| Compound | Space group | Functional | Remark | Energy relative to the rocksalt structure [meV/atom] |
|---|---|---|---|---|
| orthorhombic GeS | - | vdW-DF-C09 | - | -12.09 |
| GeSe | P6_3mc | revTPSS | doubtful: it includes the strain energy of another functional's geometry | 160.2 |
| GeTe | F-43m | DFT-LDA | doubtful: it includes the strain energy of another functional's geometry | 337.1 |